Simulation summary

[DFT-r2SCAN] F-passivated 2×1 Si(100) surface with each dimer atom capped by a single F, one impact of a neutral 25 eV Ne atom, normal incidence, b = 1.31 Å and 0.63 Å to Si atoms at 2.5 Å and 3.9 Å below the top respectively, Ts = 0 K, taken at maximum projectile force (remark: not checked against measurements; one trajectory, not a mean): potential energy V (zero for the slab at rest with the projectile far away) = 14.20 eV